First-principles data

When vacant O site near the boundary between non-crystalline ZrO₂ and non-crystalline Al₂O₃ (0.1 Å into the amorphous Al2O3 from interface 1, at a site bonded to 1 Al + 2 Zr) is calculated with TASK (remark: one site in one model; one charge is only metastable; the glass itself may hold the carrier; the defect moves or rebonds away from this site; the same calculation in HSE06 missed its lab check), the +1/-1 CTL referenced to the VBM of amorphous ZrO₂ is 4.73 eV.